Calculated properties

* an O vacancy in amorphous In2O3, mean over sites: r2SCAN meta-GGA (remark: a learned potential made the glass; not checked against measurements; the RPA puts such levels lower in energy; leaves out sites that trap nothing, so probably too deep for the whole film; some of its traps are shallow in r2SCAN, and may ionise in a larger cell) (2+/0) defect level below the bottom of the conduction band -0.67 eV, E$_{C}$ − ε(+2/0) after any downhill hop in each charge state -0.90 eV, +2/0 transition level below the conduction band, with both charges kept at one site -0.56 eV
* reaction SiH2Cl2* → SiH2Cl* + Cl* on Si-terminated ZrSi2(021) (axes c < a < b): r²SCAN+rVV10//rev-vdW-DF2 (remark: not checked against measurements) reaction energy relative to isolated adsorbed species, without coadsorbate interactions -1.68 eV
* dissociation of adsorbed MoO$_{2}$F into adsorbed MoO$_{2}$ and F on C-precovered Mo(110) (7.1 C atoms per nm²), periodic surface cell of 1.12 square nanometres: harmonic transition-state theory on r²SCAN+rVV10//rev-vdW-DF2 (remark: the same calculation in rev-vdW-DF2 missed its lab check on clean surfaces' barriers; the surface itself rearranges; the layer rearranges into a higher form than its reference, and a lower one may exist; the layer has a lower arrangement that the search missed; the barrier may be too high, as the path starts above the reactants' lowest state; the search may have missed a lower arrangement of the layer; may include a further rebuilding of the surface; DFT didn't follow the whole path) 300 °C reverse rate constant per site at unit coverages, log10(k/s⁻¹) -0.8
* zinc-blende Ge$_{0.5}$Si$_{0.5}$, Ta$_\text{Si}$ center, ordered structure, charge state +1, off-center Ta resembling an interstitial–vacancy pair, free-carrier scattering neglected, defect concentration 1 × 10²⁰ cm⁻³: r²SCAN + T-matrix and Boltzmann transport (remark: this method missed its lab check on dopants that give free carriers; the real, disordered material conducts heat much less well) avg. phonon-defect scattering rate (ΔIFC only, f = 0.5 THz) 0.033 ns⁻¹, avg. phonon-defect scattering rate (ΔIFC only, f = 1 THz) 0.59 ns⁻¹, avg. phonon-defect scattering rate (ΔIFC only, f = 1.5 THz) 4.3 ns⁻¹, avg. phonon-defect scattering rate (ΔIFC only, f = 2 THz) 68 ns⁻¹, avg. phonon-defect scattering rate (ΔIFC only, f = 3 THz) 110 ns⁻¹, avg. phonon-defect scattering rate (ΔIFC only, f = 4 THz) 160 ns⁻¹
* OH-terminated MgO(111) (initial bridging hydroxyl density 13.1 nm⁻²) with 3.3 OH/nm² exchanged for Cl, removal of one surface atom as MgCl2(g), in-plane supercell area: 0.92 nm2: HSE06//r²SCAN+rVV10 (remark: not checked against measurements; an upper bound) removal energy of the most easily removed site found, with surface species providing any ligands 4.98 eV
* a free-standing (110) film of 8 cation layers cut from polar orthorhombic (Pca21) Hf0.5Zr0.5O2, polar axis c, Hf and Zr in alternate planes, 2×1 cell, bare: one-shot HSE06 on r²SCAN+rVV10 orbitals and geometries (remark: not checked against measurements; the k-mesh can miss a band edge) EA (bulk band edge, mean of both faces) 1.08 eV
* V_N near the Si$_{3}$N$_{4}$/Si(001) interface, 1.6 Å inside amorphous Si$_{3}$N$_{4}$ from interface 2, site with 3 bonds to Si, E$_{F}$ set at E$_{V}$ of Si, exchange with N$_{2}$ molecules: r2SCAN meta-GGA (remark: one site in one model; not checked against measurements) E$_{f}$ (q = +1) 2.06 eV, E$_{f}$ (q = 0) 3.81 eV
* Ga-Zn-O in the amorphous phase (Ga:Zn at. ratio 1:5), O atom (bonded to 1 Ga and 3 Zn; 2.90 Å from the defect) at interstitial H (charge -1; as H on metal; nearest metals Zn at 1.7 Å, Zn at 2.0 Å, Zn at 2.2 Å, Zn at 3.0 Å and Ga at 3.2 Å): r2SCAN meta-GGA (remark: not checked against measurements; a learned potential made the glass; usually not the lowest form at this charge; without the cell's charged background, about 0.2 eV higher per unit of positive charge; with the core hole its sign may differ) initial-state O 1s core-level shift (CLS) from the mean O binding energy in the defect-free film 0.33 eV, initial-state ΔBE(O 1s) vs. the same atom without the defect -0.15 eV
* 4H-SiC (P63mc), O on C's site next to P on Si's site, 4H polytype, charge +2, spin 1/2, on the hexagonal site of C and the quasi-cubic site of Si, about Cs symmetry, nucleus: P with 3 C at 1.78 to 1.79 Å, part of the defect and with the most spin: HSE06 hybrid DFT (remark: the isotropic part lacks core polarization) ³¹P HFC A$_{xx}$ (principal value of smallest magnitude) 651 MHz, intermediate-magnitude principal value of the ³¹P hyperfine tensor 651 MHz, ³¹P HFC A$_{zz}$ (principal value of largest magnitude) 1310 MHz
* electron-impact dissociative attachment of NiPr$_{2}$ gas forming (CH$_{3}$)$_{2}$CHNC(CH$_{3}$)$_{2}$ and H⁻, parent molecule: diisopropylaminyl radical: r²SCAN-D4//ωB97X-D3(BJ) (remark: not checked against measurements) 0 K thermochemical threshold energy 0.67 eV
* Lu4Ru7Ge6 (Im-3m), r2SCAN structure: PBEsol + Boltzmann transport with a constant relaxation time (remark: the same calculation in r2SCAN missed its lab check on Hall coefficients for a constant mean free path; the mean Hall coefficient's sign depends on the scattering that is assumed) ordinary low-field Hall coefficient R$_{H}$ at 295 K (negative for electrons) -5.11 ×10⁻¹⁰ m³/C
* amorphous Si2N2O with 1.7 NH2, 3.4 OH and 3.4 NH per nm², C atom (in C5HF6O2, which has no bond to the surface; bonded to H and 2 C) of reacted hexafluoroacetylacetone (enol) (split into C5HF6O2 (with no bond to the surface) and H (on N)), adsorbed at a surface density of 0.85 × 10¹⁴ per cm²: PBEsol ΔSCF on r²SCAN+rVV10 geometries (remark: its lab check passed, but had no case like this; one small patch, and a learned potential made the glass; the surface is metastable, as it has a lower form; other products may be lower) C 1s binding energy (referenced to the vacuum level of the adsorbate-free surface, calibrated to one measured line) 289.02 eV